First-principles data

- aluminum diffusing along a symmetric Σ3 (111)[1-10] tilt boundary in FCC copper: r2SCAN (remark: this method missed its lab check) ΔE_sub of Al relative to the most stable Al state there 0.00 eV, energy of substitutional Al paired with an Cu-site vacancy, relative to the lowest-energy Al state there 1.12 eV